Simulation summary

K₁₂(AsO₅)(AsO₄)₃ (P1) | r2SCAN+rVV10 | depth of the in-gap state of the self-trapped hole: 3.00 eV | hole self-trapping energy: 1.49 eV
YBiO4 (P2/c) | r²SCAN | depth of the in-gap state of the self-trapped hole: 0.97 eV | hole self-trapping energy: 0.31 eV